a-InGaZnO (In:Ga:Zn = 3:1:2), In atom (bonded to 6 O; 3.81 Å from the defect) at an O vacancy holding one H (charge -1; as H on metal; the missing O was bonded to 1 In and 2 Zn; nearest metals Zn at 1.8 Å, Zn at 2.0 Å, In at 2.1 Å, In at 3.3 Å and Ga at 3.4 Å) / HSE06 on r2SCAN geometries (remark: such values missed their lab check, which had only other elements; a learned potential made the glass; it may ionize in a larger cell; metals trap two of the electrons, and in HSE06 such forms are almost never as stable as charge +1) / quadrupole coupling C_Q of ¹¹⁵In 335 MHz
a-InGaZnO (In:Ga:Zn = 3:2:1), In atom (bonded to 6 O at 2.08 to 2.46 Å), undefected host, quenched structure no. 4 / LAK on r2SCAN geometries (remark: such values missed their lab check, which had only other elements; a learned potential made the glass) / quadrupole coupling C_Q of ¹¹⁵In -291 MHz
a-In-Zn-O (cation ratio In:Zn = 2:1), In atom (bonded to 5 O; 3.60 Å from the defect) at an O vacancy holding two H (charge 0; as two H on metals; the missing O was bonded to 3 In and 1 Zn; nearest metals In at 2.0 Å, In at 2.1 Å, In at 2.4 Å, Zn at 2.7 Å and In at 3.3 Å) / LAK on r2SCAN geometries (remark: such values missed their lab check, which had only other elements; a learned potential made the glass) / quadrupole coupling C_Q of ¹¹⁵In 210 MHz
amorphous In-Zn oxide (In:Zn = 1:2), In atom (bonded to 6 O at 2.13 to 2.32 Å), defect-free, quenched sample 7 / LAK on r2SCAN geometries (remark: such values missed their lab check, which had only other elements; a learned potential made the glass) / quadrupole coupling C_Q of ¹¹⁵In -155 MHz
a-In-Zn-O (cation ratio In:Zn = 5:1), In atom (bonded to 6 O; to 5 O without the defect; 2.70 Å from the defect) at interstitial H (charge -1; as a hydroxyl; nearest metals In at 2.4 Å, In at 2.7 Å, In at 2.8 Å, In at 2.8 Å and Zn at 3.2 Å) / HSE06 on r2SCAN geometries (remark: such values missed their lab check, which had only other elements; a learned potential made the glass; it may ionize in a larger cell; metals trap two of the electrons, and in HSE06 such forms are almost never as stable as charge +1; includes a lasting rearrangement of the glass) / quadrupole coupling C_Q of ¹¹⁵In -236 MHz
a-InGaZnO (In:Ga:Zn = 3:1:1), In atom (bonded to 6 O; 2.60 Å from the defect) at interstitial H (charge +1; as a hydroxyl; nearest metals In at 2.6 Å, Ga at 2.7 Å, In at 2.7 Å, In at 2.9 Å and In at 3.0 Å) / LAK on r2SCAN geometries (remark: such values missed their lab check, which had only other elements; a learned potential made the glass) / quadrupole coupling C_Q of ¹¹⁵In -178 MHz
amorphous In-Ga-Zn oxide (In:Ga:Zn = 10:1:1), In atom (bonded to 6 O; 3.62 Å from the defect) at interstitial H (charge +1; as a hydroxyl; nearest metals In at 2.7 Å, In at 2.7 Å, In at 2.7 Å, In at 3.2 Å and In at 3.2 Å) / r2SCAN (remark: such values missed their lab check, which had only other elements; a learned potential made the glass; the structure isn't a minimum in HSE06) / quadrupole coupling C_Q of ¹¹⁵In -165 MHz / field-gradient asymmetry η 0.74
amorphous In-Ga oxide (In:Ga = 2:1), In atom (with a share of the trapped electrons; neighbours O at 2.17, 2.21, 2.26, 2.32 and 2.36 Å; nearest metal In at 2.87 Å; 2.81 Å from the defect) at interstitial H (charge -1; as a hydroxyl; nearest metals Ga at 2.4 Å, In at 2.5 Å, In at 2.7 Å, In at 2.7 Å and In at 2.8 Å) / LAK on r2SCAN geometries (remark: such values missed their lab check, which had only other elements; a learned potential made the glass; metals trap two of the electrons, and in HSE06 such forms are almost never as stable as charge +1) / quadrupole coupling C_Q of ¹¹⁵In -206 MHz / field-gradient asymmetry η 0.71